Calculated properties

DyTmCu2O4 [No. 164]
functional: DFT-r2SCAN
distance to the next valence band: 0.00 eV

SrIr2O6 [P-31m]
functional: DFT-r2SCAN
electrons per atom (filled shells, Ir 5d): 6.4
band centre from the valence band top (filled shells, Ir 5d): -4.26 eV
electrons per atom (filled shells, O 2p): 4.9
band centre from the valence band top (filled shells, O 2p): -4.17 eV

Sr2CuAsP [No. 59]
functional: r2SCAN+rVV10
absorption of a small sphere in water (400 to 700 nm): 12 μm²/μm³
absorption of a small sphere in water (700 to 1350 nm): 9.8 μm²/μm³

Ba2MoO5 [No. 1]
functional: DFT-r2SCAN
mean Bader charge (Ba): 1.58 e
mean Bader charge (Mo): 2.69 e
mean Bader charge (O): -1.17 e

Cs3In2Br9 [No. 194]
functional: r2SCAN+rVV10
bulk over shear modulus: 1.90
longitudinal sound speed: 2.38 km/s
transverse sound speed: 1.32 km/s
mean sound speed: 1.48 km/s
Debye temperature: 135 K
minimum lattice thermal conductivity: 0.26 W/(m K)

C7H8Cl2O4 [No. 5]
functional: r2SCAN+rVV10
mean Bader charge (C): 0.64 e
mean Bader charge (H): 0.06 e
mean Bader charge (O): -1.13 e
mean Bader charge (Cl): -0.23 e

Y5ON4 [No. 71]
functional: DFT-r2SCAN
mean Bader charge (Y): 1.91 e
mean Bader charge (O): -1.54 e
mean Bader charge (N): -2.00 e

La8P3OSe4 [No. 166]
functional: r2SCAN+rVV10
colour CIELAB (L*): 47
colour CIELAB (a*): -9
colour CIELAB (b*): -16
colour CIELAB (C*): 18

Sr2Ni4GaGe3 [No. 115]
functional: DFT-r2SCAN
permittivity at 633 nm (ε1): -8.7
permittivity at 633 nm (ε2): 11

BaRhP [P213]
functional: DFT-r2SCAN
unscreened plasma energy of free electrons: 2.27 eV
lowest plasmon: 12.15 eV
sunlight absorbed by an opaque piece: 53 %
daylight through a 10 nm film: 27 %
mean interband ε2 from 800 to 2500 nm: 22

PdCuAl2 [No. 123]
functional: DFT-r2SCAN
mean Bader charge (Pd): -1.93 e
mean Bader charge (Cu): -1.37 e
mean Bader charge (Al): 1.65 e

PdGa2Br8 [C2/m]
functional: r2SCAN+rVV10
elastic constant (C46): -0.6 GPa

AcZnAsO [No. 129]
functional: DFT-r2SCAN
distance to the next valence band: 0.00 eV

AcSeCl [No. 62]
functional: r2SCAN+rVV10 shifted to the HSE06 gap
refractive index at 589 nm (along a): 2.45
refractive index at 589 nm (along b): 2.47
refractive index at 589 nm (along c): 2.39

CaMnP2O7 [P-1]
functional: r2SCAN+U
electron effective mass: 0.53 m_e

NiV2S6 [No. 12]
functional: r2SCAN+rVV10
theoretical band gap: 0.00 eV